Calculated properties

[r²SCAN] Zn at the coincidence heterointerface of Ir(111) on Si-terminated 3C-SiC(111), minimum-energy site, areal solute density 1/0.77 nm⁻², commensurate 4:3 surface cells, θ = 30°, ε(SiC) = 1.9%, 1.9% (remark: an idealized interface, with no sites tried inside the SiC): shortest Zn-Ir distance from the solute = 2.63 Å, shortest Zn-C distance from the solute = 2.81 Å, shortest Zn-Si distance from the solute = 2.95 Å, QTAIM charge of the Zn solute = 0.67 e, V_Vor(Zn solute) = 14.9 Å³